DFT results

## Ba2Au5Zn5 (Amm2)
r2SCAN meta-GGA results
ε1 at 633 nm: -8.8
imaginary dielectric function ε2(633 nm): 16

## Pd₃Cu₂In intermetallic (Cmmm)
r2SCAN meta-GGA results
ε1 at 633 nm: -6.8
imaginary dielectric function ε2(633 nm): 17

## SrNiIn₄ intermetallic (Cmcm)
r2SCAN meta-GGA results
ε1 at 633 nm: -12
imaginary dielectric function ε2(633 nm): 20

## Ti₃Ta₃Ir₂ intermetallic (R32)
r2SCAN meta-GGA results
ε1 at 633 nm: -2.5
imaginary dielectric function ε2(633 nm): 36

## Ba₃Ag₂Ga₉ intermetallic (Immm)
r2SCAN meta-GGA results
ε1 at 633 nm: -2.6
imaginary dielectric function ε2(633 nm): 27

## Sc₅SeS₄ (R3̄m)
r2SCAN meta-GGA results
ε1 at 633 nm: -5.6
imaginary dielectric function ε2(633 nm): 2.8

## ZrPdIn₅ intermetallic (P4/mmm)
r2SCAN meta-GGA results
ε1 at 633 nm: -0.41
imaginary dielectric function ε2(633 nm): 24

## Ni2ZnGe (P4/mmm)
r2SCAN meta-GGA results
ε1 at 633 nm: -3.9
imaginary dielectric function ε2(633 nm): 11

## Sr₂MgZn₃Ga₄ intermetallic (P4̄m2)
r2SCAN meta-GGA results
ε1 at 633 nm: -4.3
imaginary dielectric function ε2(633 nm): 13

## VNiZn intermetallic (I4mm)
r2SCAN meta-GGA results
ε1 at 633 nm: 5.2
imaginary dielectric function ε2(633 nm): 22

## La₃Ir₃Ga₈ intermetallic (Immm)
r2SCAN meta-GGA results
ε1 at 633 nm: 5.1
imaginary dielectric function ε2(633 nm): 26

## La₂CuAuAl₆ intermetallic (P4mm)
r2SCAN meta-GGA results
ε1 at 633 nm: -3.5
imaginary dielectric function ε2(633 nm): 25

## Hf₂Cu₃Au intermetallic (P4mm)
r2SCAN meta-GGA results
ε1 at 633 nm: 8.4
imaginary dielectric function ε2(633 nm): 22

## Au₃SiBi (Pmn2₁)
r2SCAN meta-GGA results
ε1 at 633 nm: -3.6
imaginary dielectric function ε2(633 nm): 27

## Pt₃Cu₂Ga intermetallic (Cmmm)
r2SCAN meta-GGA results
ε1 at 633 nm: -4.2
imaginary dielectric function ε2(633 nm): 18

## lanthanum magnesium palladium phosphide La₂MgPd₃P₄ (P4̄m2)
r2SCAN meta-GGA results
ε1 at 633 nm: 7.6
imaginary dielectric function ε2(633 nm): 13